DFT results

1. Ir2Si in Pnma, (001) surface, 3.8 Å film: r2SCAN meta-GGA mean nearest-neighbour (NN) spacing 2.384 Å, separation of the film's two opposite outermost atomic planes 2.485 Å, minimum distance between any two atoms 2.366 Å
2. HfWS4 (100) in P21, no. 4, film 11.3 angstroms in thickness: DFT (PBEsol) mean nearest-neighbour (NN) spacing 2.414 Å, separation of the film's two opposite outermost atomic planes 10.98 Å, minimum distance between any two atoms 2.280 Å
3. Hg3STe2 (100) in I-4m2, no. 119, film 6.7 angstroms in thickness: r2SCAN meta-GGA mean nearest-neighbour (NN) spacing 2.675 Å, separation of the film's two opposite outermost atomic planes 5.124 Å, minimum distance between any two atoms 2.524 Å
4. SrPd2Si2 in I4/mmm, (100) surface, 4.3 Å film: r2SCAN meta-GGA mean nearest-neighbour (NN) spacing 2.530 Å, separation of the film's two opposite outermost atomic planes 2.399 Å, minimum distance between any two atoms 2.393 Å
5. V2Pd5 in C2/c, (001) surface, 3.5 Å film: DFT (PBEsol) mean nearest-neighbour (NN) spacing 2.449 Å, separation of the film's two opposite outermost atomic planes 2.814 Å, minimum distance between any two atoms 2.355 Å
6. BaIrPdIn2 (100) in P4/nmm, no. 129, film 9.3 angstroms in thickness: r2SCAN meta-GGA mean nearest-neighbour (NN) spacing 2.767 Å, separation of the film's two opposite outermost atomic planes 7.676 Å, minimum distance between any two atoms 2.627 Å
7. Hf4TiZn5 in P4/mmm, (110) surface, 4.6 Å film: r2SCAN meta-GGA (remark: doubtful: the cell's symmetry or starting geometry may have kept it from a lower structure) mean nearest-neighbour (NN) spacing 2.733 Å, separation of the film's two opposite outermost atomic planes 2.991 Å, minimum distance between any two atoms 2.660 Å
8. L21 ScAu2Al (110), film 6.9 angstroms in thickness: r2SCAN meta-GGA mean nearest-neighbour (NN) spacing 2.786 Å, separation of the film's two opposite outermost atomic planes 4.815 Å, minimum distance between any two atoms 2.755 Å
9. Ta2Te2Se in Pm, no. 6: DFT (PBEsol) mean nearest-neighbour (NN) spacing 2.677 Å, length of lattice vector b 3.453 Å, mean bond length at the Se site for 3-fold coordination 2.616 Å, mean bond length at the Te site for 3-fold coordination 2.783 Å
10. CaPdAs2 (001) in Cmcm, no. 63, film 4.6 angstroms in thickness: r2SCAN meta-GGA mean nearest-neighbour (NN) spacing 2.615 Å, separation of the film's two opposite outermost atomic planes 2.696 Å, minimum distance between any two atoms 2.429 Å
11. CaRhP in P213, (001) surface, 6.1 Å film: r2SCAN meta-GGA mean nearest-neighbour (NN) spacing 2.405 Å, separation of the film's two opposite outermost atomic planes 5.002 Å, minimum distance between any two atoms 2.174 Å
12. PdAgF4 (100) in C2/m, no. 12, film 10.7 angstroms in thickness: DFT (PBEsol) mean nearest-neighbour (NN) spacing 2.048 Å, separation of the film's two opposite outermost atomic planes 9.621 Å, minimum distance between any two atoms 1.955 Å